hybrid DFT (HSE06) gives the H–Sr complex (H_i–Sr_Hf) in HfZrO4 [Pc] (ordered alloy structure) a net spin magnetic moment m_s at defect charge -1 of 0 Bohr magnetons and a net spin magnetic moment m_s at defect charge -3 of 0 Bohr magnetons.